{"formula": "CaLa₂Ru", "sg": "C2/m, no. 12", "xc": "GGA-PBEsol", "lowest optical phonon at the zone centre (negative if imaginary) [cm⁻¹]": 39.09}
{"formula": "Pd3Cu", "sg": "P63/mmc", "xc": "LDA", "lowest optical phonon at the zone centre (negative if imaginary) [cm⁻¹]": 78.15}